crystal; symmetry; functional; ΔEf [eV per atom]
MgMoN2; P63/mmc; GGA-PBEsol; -1.04